Simulation summary

[transition-state theory on HSE06-D3(BJ)//r2SCAN+rVV10 with a ωB97M-V cluster correction] (101) face of α-cristobalite (SiO2) bearing 4.9 single silanols (≡Si–OH) per square nanometre, reaction O-Ti(OtBu)3* + H2O → O-Ti(OH)(OtBu)2* + tBuOH (co-reactant's ligand exchange; following O-H* + Ti(OtBu)4 → O-Ti(OtBu)3* + tBuOH; the grafted Ti is bonded to one O of the surface), computational cell spanning 1.63 nm^2 (remark: r2SCAN+rVV10 missed its lab check on barriers; a higher saddle may lie on the way; the products lie above the transition state): log10 of the rate of crossing the barrier in s⁻¹ (from the gas at 1 Torr, per free site, 100 °C) = 1.7, log10 of the rate of crossing the barrier in s⁻¹ (from the gas at 1 Torr, per free site, 200 °C) = 1.6, log10 of the rate of crossing the barrier in s⁻¹ (from the gas at 1 Torr, per free site, 300 °C) = 1.6, log10 of the rate of crossing the barrier in s⁻¹ (from the gas at 1 Torr, per free site, 400 °C) = 1.5, log10 of the rate constant of crossing the barrier in s⁻¹ (from the adsorbed state, 100 °C) = 3.4, log10 of the rate constant of crossing the barrier in s⁻¹ (from the adsorbed state, 200 °C) = 5.2